Task: estimate the DFT-PBEsol result for Pb2Zr3O8 (C2/m) (+1% biaxial strain in the (010) plane).
Answer: volume 15.8 Å³/atom

Q: What does SevenNet-0 (machine-learned potential) give for Cs2RhI5 (P4/mmm)?
A: The volume is 48.9 Å³/atom.

Task: estimate the PET-OMat-S (machine-learned potential) result for SrCu2SiS4 (I-4).
Answer: volume 21.5 Å³/atom

Task: estimate the DFT-r2SCAN result for Ti$_{10}$PdPt (C2/m).
Answer: volume 16.4 Å³/atom

Q: What does DFT-r2SCAN give for Hf$_{5}$VC$_{6}$ (C2/m)?
A: The volume is 11.9 Å³/atom.

Task: estimate the EAM (force field) result for WPd7 (Fm-3m).
Answer: volume 15.2 Å³/atom

Task: estimate the HSEsol result for Co$_{4}$PdNi (P$\bar{6}$m2).
Answer: volume 12.0 Å³/atom

Task: estimate the DFT-HSE06 result for Ti3SiB (Cmcm) (at 2 GPa).
Answer: volume 13.8 Å³/atom

Task: estimate the DFT-r2SCAN result for Hf8Co4SnSb3 (Cm).
Answer: volume 19.3 Å³/atom

Q: What does DFT-r2SCAN give for Au$_{2}$GaPb$_{2}$ (Cmc2$_{1}$)?
A: The volume is 25.8 Å³/atom.

Q: What does DFT-PBEsol give for Si3GeC4 (Cm) (Cm order with 33% unlike pairs)?
A: The volume is 10.7 Å³/atom.

Task: estimate the DFT-PBEsol result for MgCdCu$_{3}$Al (P6$_{3}$mc).
Answer: volume 14.4 Å³/atom